Relaxed structures from a DFT study of CH3CCHC adsorbed on Ir(100)

They can include metastable forms and reference structures, such as a clean host or a free molecule. Learned potentials proposed many of the starting structures, and made any amorphous part.

A slab (C4H4Ir80), relaxed in rev-vdW-DF2 with the first 48 atoms held:
88
Lattice="10.9144 0 0 0 10.9144 0 0 0 25" pbc="T T F"
Ir 0 0 6
Ir 2.729 0 6
Ir 5.457 0 6
Ir 8.186 0 6
Ir 0 2.729 6
Ir 2.729 2.729 6
Ir 5.457 2.729 6
Ir 8.186 2.729 6
Ir 0 5.457 6
Ir 2.729 5.457 6
Ir 5.457 5.457 6
Ir 8.186 5.457 6
Ir 0 8.186 6
Ir 2.729 8.186 6
Ir 5.457 8.186 6
Ir 8.186 8.186 6
Ir 1.364 1.364 7.929
Ir 4.093 1.364 7.929
Ir 6.822 1.364 7.929
Ir 9.55 1.364 7.929
Ir 1.364 4.093 7.929
Ir 4.093 4.093 7.929
Ir 6.822 4.093 7.929
Ir 9.55 4.093 7.929
Ir 1.364 6.822 7.929
Ir 4.093 6.822 7.929
Ir 6.822 6.822 7.929
Ir 9.55 6.822 7.929
Ir 1.364 9.55 7.929
Ir 4.093 9.55 7.929
Ir 6.822 9.55 7.929
Ir 9.55 9.55 7.929
Ir 0 0 9.859
Ir 2.729 0 9.859
Ir 5.457 0 9.859
Ir 8.186 0 9.859
Ir 0 2.729 9.859
Ir 2.729 2.729 9.859
Ir 5.457 2.729 9.859
Ir 8.186 2.729 9.859
Ir 0 5.457 9.859
Ir 2.729 5.457 9.859
Ir 5.457 5.457 9.859
Ir 8.186 5.457 9.859
Ir 0 8.186 9.859
Ir 2.729 8.186 9.859
Ir 5.457 8.186 9.859
Ir 8.186 8.186 9.859
Ir 4.117 1.334 11.843
Ir 1.38 1.355 11.821
Ir 6.828 1.378 11.827
Ir 9.566 1.374 11.8
Ir 1.367 4.093 11.811
Ir 4.086 4.086 11.8
Ir 6.821 4.106 11.806
Ir 9.559 4.108 11.799
Ir 1.352 6.827 11.814
Ir 4.067 6.803 11.78
Ir 6.818 6.818 11.807
Ir 9.548 6.832 11.812
Ir 4.09 9.535 11.825
Ir 1.358 9.551 11.832
Ir 6.816 9.568 11.835
Ir 9.537 9.55 11.844
Ir 0.004 0.015 13.641
Ir 0.01 2.737 13.631
Ir 2.731 2.73 13.635
Ir 5.446 2.764 13.626
Ir 8.216 2.78 13.615
Ir 5.442 5.449 13.622
Ir 2.723 5.452 13.632
Ir 8.189 5.466 13.634
Ir 10.91 5.46 13.633
Ir 2.721 8.168 13.637
Ir 10.9 8.183 13.645
Ir 8.246 0.092 13.719
Ir 5.396 8.123 13.709
Ir 2.736 10.909 13.652
Ir 5.463 0.076 13.835
Ir 8.175 8.223 13.77
C 6.724 8.821 14.924
C 7.061 0.287 15.375
C 6.367 9.993 15.681
H 7.315 2.371 15.961
C 7.137 1.374 16.404
H 5.699 9.901 16.547
H 6.214 1.422 17.006
H 7.982 1.159 17.081

A slab (C4H4Ir80), relaxed in rev-vdW-DF2 with the first 48 atoms held:
88
Lattice="10.9144 0 0 0 10.9144 0 0 0 25" pbc="T T F"
Ir 0 0 6
Ir 2.729 0 6
Ir 5.457 0 6
Ir 8.186 0 6
Ir 0 2.729 6
Ir 2.729 2.729 6
Ir 5.457 2.729 6
Ir 8.186 2.729 6
Ir 0 5.457 6
Ir 2.729 5.457 6
Ir 5.457 5.457 6
Ir 8.186 5.457 6
Ir 0 8.186 6
Ir 2.729 8.186 6
Ir 5.457 8.186 6
Ir 8.186 8.186 6
Ir 1.364 1.364 7.929
Ir 4.093 1.364 7.929
Ir 6.822 1.364 7.929
Ir 9.55 1.364 7.929
Ir 1.364 4.093 7.929
Ir 4.093 4.093 7.929
Ir 6.822 4.093 7.929
Ir 9.55 4.093 7.929
Ir 1.364 6.822 7.929
Ir 4.093 6.822 7.929
Ir 6.822 6.822 7.929
Ir 9.55 6.822 7.929
Ir 1.364 9.55 7.929
Ir 4.093 9.55 7.929
Ir 6.822 9.55 7.929
Ir 9.55 9.55 7.929
Ir 0 0 9.859
Ir 2.729 0 9.859
Ir 5.457 0 9.859
Ir 8.186 0 9.859
Ir 0 2.729 9.859
Ir 2.729 2.729 9.859
Ir 5.457 2.729 9.859
Ir 8.186 2.729 9.859
Ir 0 5.457 9.859
Ir 2.729 5.457 9.859
Ir 5.457 5.457 9.859
Ir 8.186 5.457 9.859
Ir 0 8.186 9.859
Ir 2.729 8.186 9.859
Ir 5.457 8.186 9.859
Ir 8.186 8.186 9.859
Ir 1.39 1.346 11.78
Ir 4.105 1.37 11.814
Ir 6.824 1.375 11.812
Ir 9.554 1.361 11.807
Ir 1.368 4.077 11.825
Ir 4.099 4.094 11.832
Ir 6.834 4.093 11.844
Ir 9.555 4.11 11.835
Ir 1.34 6.792 11.843
Ir 4.078 6.813 11.821
Ir 6.806 6.832 11.8
Ir 9.544 6.836 11.827
Ir 1.371 9.543 11.8
Ir 4.09 9.55 11.811
Ir 6.813 9.566 11.799
Ir 9.55 9.563 11.806
Ir 5.461 0.002 13.633
Ir 8.182 0.009 13.634
Ir 2.737 2.711 13.637
Ir 5.472 2.726 13.645
Ir 5.453 5.472 13.641
Ir 0.012 8.221 13.626
Ir 2.726 8.187 13.635
Ir 5.448 8.194 13.631
Ir 8.155 8.237 13.615
Ir 0.015 10.906 13.622
Ir 2.735 10.91 13.632
Ir 0.061 2.666 13.71
Ir 2.721 5.452 13.652
Ir 8.126 5.55 13.719
Ir 8.196 2.766 13.77
Ir 10.909 5.534 13.835
C 9.648 3.362 14.925
C 9.311 5.744 15.374
C 10.006 4.536 15.68
H 9.051 7.827 15.957
C 9.236 6.832 16.402
H 10.673 4.445 16.546
H 10.163 6.886 16.997
H 8.396 6.615 17.085

A slab (C4H4Ir80), relaxed in rev-vdW-DF2 with the first 48 atoms held:
88
Lattice="10.9144 0 0 0 10.9144 0 0 0 25" pbc="T T F"
Ir 0 0 6
Ir 2.729 0 6
Ir 5.457 0 6
Ir 8.186 0 6
Ir 0 2.729 6
Ir 2.729 2.729 6
Ir 5.457 2.729 6
Ir 8.186 2.729 6
Ir 0 5.457 6
Ir 2.729 5.457 6
Ir 5.457 5.457 6
Ir 8.186 5.457 6
Ir 0 8.186 6
Ir 2.729 8.186 6
Ir 5.457 8.186 6
Ir 8.186 8.186 6
Ir 1.364 1.364 7.929
Ir 4.093 1.364 7.929
Ir 6.822 1.364 7.929
Ir 9.55 1.364 7.929
Ir 1.364 4.093 7.929
Ir 4.093 4.093 7.929
Ir 6.822 4.093 7.929
Ir 9.55 4.093 7.929
Ir 1.364 6.822 7.929
Ir 4.093 6.822 7.929
Ir 6.822 6.822 7.929
Ir 9.55 6.822 7.929
Ir 1.364 9.55 7.929
Ir 4.093 9.55 7.929
Ir 6.822 9.55 7.929
Ir 9.55 9.55 7.929
Ir 0 0 9.859
Ir 2.729 0 9.859
Ir 5.457 0 9.859
Ir 8.186 0 9.859
Ir 0 2.729 9.859
Ir 2.729 2.729 9.859
Ir 5.457 2.729 9.859
Ir 8.186 2.729 9.859
Ir 0 5.457 9.859
Ir 2.729 5.457 9.859
Ir 5.457 5.457 9.859
Ir 8.186 5.457 9.859
Ir 0 8.186 9.859
Ir 2.729 8.186 9.859
Ir 5.457 8.186 9.859
Ir 8.186 8.186 9.859
Ir 1.365 1.37 11.836
Ir 4.093 1.369 11.843
Ir 6.815 1.374 11.821
Ir 9.55 1.37 11.816
Ir 1.386 4.079 11.842
Ir 4.091 4.094 11.84
Ir 6.818 4.093 11.815
Ir 9.553 4.094 11.812
Ir 1.36 6.825 11.805
Ir 4.09 6.831 11.807
Ir 6.825 6.825 11.8
Ir 9.555 6.823 11.808
Ir 1.363 9.556 11.805
Ir 4.087 9.557 11.812
Ir 6.818 9.557 11.804
Ir 9.555 9.551 11.805
Ir 8.179 2.735 13.64
Ir 10.888 2.738 13.642
Ir 2.723 5.513 13.631
Ir 5.481 5.505 13.625
Ir 8.192 5.465 13.629
Ir 10.907 5.466 13.638
Ir 2.726 8.188 13.627
Ir 5.465 8.192 13.63
Ir 8.186 8.19 13.628
Ir 10.908 8.185 13.633
Ir 5.495 10.899 13.64
Ir 8.188 10.912 13.63
Ir 10.886 10.904 13.635
Ir 5.493 2.738 13.742
Ir 2.723 10.81 13.753
Ir 2.658 2.882 13.878
C 2.974 1.172 15.041
C 4.466 3.035 15.459
C 3.385 2.203 15.893
H 5.317 5 15.932
C 4.868 4.115 16.427
H 2.857 2.402 16.834
H 4.021 4.457 17.046
H 5.65 3.703 17.089

A slab (C4H4Ir80), relaxed in rev-vdW-DF2 with the first 48 atoms held:
88
Lattice="10.9144 0 0 0 10.9144 0 0 0 25" pbc="T T F"
Ir 0 0 6
Ir 2.729 0 6
Ir 5.457 0 6
Ir 8.186 0 6
Ir 0 2.729 6
Ir 2.729 2.729 6
Ir 5.457 2.729 6
Ir 8.186 2.729 6
Ir 0 5.457 6
Ir 2.729 5.457 6
Ir 5.457 5.457 6
Ir 8.186 5.457 6
Ir 0 8.186 6
Ir 2.729 8.186 6
Ir 5.457 8.186 6
Ir 8.186 8.186 6
Ir 1.364 1.364 7.929
Ir 4.093 1.364 7.929
Ir 6.822 1.364 7.929
Ir 9.55 1.364 7.929
Ir 1.364 4.093 7.929
Ir 4.093 4.093 7.929
Ir 6.822 4.093 7.929
Ir 9.55 4.093 7.929
Ir 1.364 6.822 7.929
Ir 4.093 6.822 7.929
Ir 6.822 6.822 7.929
Ir 9.55 6.822 7.929
Ir 1.364 9.55 7.929
Ir 4.093 9.55 7.929
Ir 6.822 9.55 7.929
Ir 9.55 9.55 7.929
Ir 0 0 9.859
Ir 2.729 0 9.859
Ir 5.457 0 9.859
Ir 8.186 0 9.859
Ir 0 2.729 9.859
Ir 2.729 2.729 9.859
Ir 5.457 2.729 9.859
Ir 8.186 2.729 9.859
Ir 0 5.457 9.859
Ir 2.729 5.457 9.859
Ir 5.457 5.457 9.859
Ir 8.186 5.457 9.859
Ir 0 8.186 9.859
Ir 2.729 8.186 9.859
Ir 5.457 8.186 9.859
Ir 8.186 8.186 9.859
Ir 1.363 1.369 11.805
Ir 4.091 1.369 11.809
Ir 6.821 1.367 11.812
Ir 9.544 1.364 11.816
Ir 1.359 4.091 11.805
Ir 4.089 4.088 11.805
Ir 6.836 4.115 11.842
Ir 9.544 4.093 11.836
Ir 1.357 6.816 11.812
Ir 4.083 6.819 11.807
Ir 6.821 6.819 11.84
Ir 9.546 6.821 11.843
Ir 1.358 9.546 11.804
Ir 6.821 9.547 11.815
Ir 9.54 9.544 11.821
Ir 4.089 9.554 11.8
Ir 0.003 0.002 13.63
Ir 2.725 0 13.628
Ir 5.45 0.006 13.629
Ir 0.01 2.7 13.636
Ir 2.73 2.722 13.633
Ir 5.448 2.721 13.638
Ir 8.177 2.702 13.642
Ir 2.727 5.455 13.627
Ir 5.401 5.452 13.631
Ir 0.015 8.224 13.64
Ir 2.723 8.194 13.63
Ir 5.41 8.209 13.625
Ir 8.18 10.908 13.64
Ir 8.177 8.222 13.743
Ir 0.104 5.451 13.753
Ir 8.032 5.386 13.878
C 9.742 5.703 15.04
C 7.88 7.196 15.46
C 8.712 6.115 15.893
H 5.906 8.026 15.932
C 6.8 7.598 16.429
H 8.513 5.586 16.834
H 6.475 6.758 17.064
H 7.205 8.398 17.075
